Simulation summary

Calculations on Cd5TeSe4 [P3m1, #156] with r2SCAN+rVV10 yield a mean Cd on-site force constant of 86 N/m, a mean Te on-site force constant of 118 N/m and a mean Se on-site force constant of 111 N/m.
Calculations on Se2S [P1, #1] with r2SCAN+rVV10 yield a mean Se on-site force constant of 125 N/m and a mean S on-site force constant of 130 N/m.
With r2SCAN+U, we obtain for CsMnF4·2H2O [C2/c, #15] a mean Cs on-site force constant of 33 N/m, a mean Mn on-site force constant of 412 N/m, a mean O on-site force constant of 560 N/m, a mean H on-site force constant of 261 N/m and a mean F on-site force constant of 110 N/m.
With r2SCAN, we obtain for Na2BeGeO4 [P21/c] a mean Na on-site force constant of 62 N/m, a mean Be on-site force constant of 254 N/m, a mean Ge on-site force constant of 615 N/m and a mean O on-site force constant of 265 N/m.
With r2SCAN+rVV10, we obtain for Hg2SnSiAs4 [I-4, #82] a mean Hg on-site force constant of 74 N/m, a mean Sn on-site force constant of 161 N/m, a mean Si on-site force constant of 190 N/m and a mean As on-site force constant of 154 N/m.
With r2SCAN+rVV10, we obtain for Ba2HfS4 [I4/mmm, #139] a mean Ba on-site force constant of 56 N/m, a mean Hf on-site force constant of 200 N/m and a mean S on-site force constant of 104 N/m.
Calculations on MnMoN2 [Pbcm] with r2SCAN yield a mean Mn on-site force constant of 114 N/m, a mean Mo on-site force constant of 539 N/m and a mean N on-site force constant of 236 N/m.
With r2SCAN+U+rVV10, we obtain for NiRh2F12 [P-1] a mean Ni on-site force constant of 222 N/m, a mean Rh on-site force constant of 838 N/m and a mean F on-site force constant of 163 N/m.